Task: estimate the rVV10 result for orthorhombic C2N2O (space group Cmce).
Answer: lowest photon energy hν with α ≥ 10 μm⁻¹ 6.126 eV, optical reflectivity at a wavelength of 589 nm 6.413 %, real part of the complex refractive index at 589 nm 1.678, imaginary refractive index (589 nm) 0.000, real part of the complex refractive index at 193 nm 2.601 and imaginary refractive index (193 nm) 0.383

Q: What does PBEsol give for double perovskite YBa2SbO6?
A: The lowest photon energy hν with α ≥ 10 μm⁻¹ is 5.026 eV, the optical reflectivity at a wavelength of 589 nm is 13.50 %, the real part of the complex refractive index at 589 nm is 2.162, the imaginary refractive index (589 nm) is 0.000, the real part of the complex refractive index at 193 nm is 2.521 and the imaginary refractive index (193 nm) is 1.161.

Task: estimate the r2SCAN result for MnGa2Se4 (space group I-4).
Answer: lowest photon energy hν with α ≥ 10 μm⁻¹ 2.890 eV, optical reflectivity at a wavelength of 589 nm 24.16 %, real part of the complex refractive index at 589 nm 2.931, imaginary refractive index (589 nm) 0.071, real part of the complex refractive index at 193 nm 2.139 and imaginary refractive index (193 nm) 1.851

Task: estimate the r2SCAN result for cubic Ca3SrPo4 (space group Pm-3m) (+1.5% biaxial strain in the (110) plane, other dimensions held).
Answer: lowest photon energy hν with α ≥ 10 μm⁻¹ 2.846 eV, optical reflectivity at a wavelength of 589 nm 24.41 %, real part of the complex refractive index at 589 nm 2.953, imaginary refractive index (589 nm) 0.006, real part of the complex refractive index at 193 nm 1.169 and imaginary refractive index (193 nm) 2.274

Q: What does r2SCAN give for monoclinic YK2AsO4 (space group P2/m)?
A: The lowest photon energy hν with α ≥ 10 μm⁻¹ is 3.878 eV, the optical reflectivity at a wavelength of 589 nm is 16.10 %, the real part of the complex refractive index at 589 nm is 2.341, the imaginary refractive index (589 nm) is 0.001, the real part of the complex refractive index at 193 nm is 2.392 and the imaginary refractive index (193 nm) is 1.560.

Task: estimate the DSH result for SrCa4MgO6 (space group C2/m).
Answer: lowest photon energy hν with α ≥ 10 μm⁻¹ 7.515 eV, optical reflectivity at a wavelength of 589 nm 7.219 %, real part of the complex refractive index at 589 nm 1.735, imaginary refractive index (589 nm) 0.000, real part of the complex refractive index at 193 nm 1.964 and imaginary refractive index (193 nm) 0.000

Q: What does HSE06+D3(BJ) give for tetragonal Zr4O4TeS3 (space group I4mm)?
A: The lowest photon energy hν with α ≥ 10 μm⁻¹ is 2.805 eV, the optical reflectivity at a wavelength of 589 nm is 25.87 %, the real part of the complex refractive index at 589 nm is 3.067, the imaginary refractive index (589 nm) is 0.093, the real part of the complex refractive index at 193 nm is 2.261 and the imaginary refractive index (193 nm) is 1.839.

Q: What does r2SCAN give for tetragonal Mg3BN3 (magnesium boronitride) (space group P4/mmm) (-1% biaxial strain in the (001) plane)?
A: The lowest photon energy hν with α ≥ 10 μm⁻¹ is 3.845 eV, the optical reflectivity at a wavelength of 589 nm is 13.55 %, the real part of the complex refractive index at 589 nm is 2.156, the imaginary refractive index (589 nm) is 0.128, the real part of the complex refractive index at 193 nm is 2.310 and the imaginary refractive index (193 nm) is 0.717.